| Crystal | System | Method | Remark | Result |
|---|---|---|---|---|
| wurtzite beryllium oxide | defect pair of an oxygen-site vacancy and a boron-on-beryllium substitution, charge +1, atom: Be with 3 O at 1.61 to 1.63 Å, 1.7 Å from the defect | r2SCAN ΔSCF | such values missed their lab check, which had only other elements; functionals differ on Be's initial-state shifts | initial-state Be 1s binding-energy shift with respect to the pristine crystal 0.96 eV; final-state contribution to the Be 1s core-level shift relative to the perfect crystal -0.50 eV |
| ZB gallium arsenide | defect pair of lithium at an interstitial site and a beryllium-on-gallium substitution, charge 0, atom: Be with 4 As at 2.24 to 2.35 Å and 1 Li at 2.41 Å, part of the defect | r2SCAN ΔSCF | such values missed their lab check, which had only other elements; one k-point can split like atoms by about 0.3 eV; functionals differ on Be's initial-state shifts | initial-state contribution to the Be 1s core-level shift relative to substitutional Be on the Ga site in charge state -1 0.42 eV; final-state screening term in ΔEB(Be 1s) relative to Be_Ga(q = -1) 0.03 eV |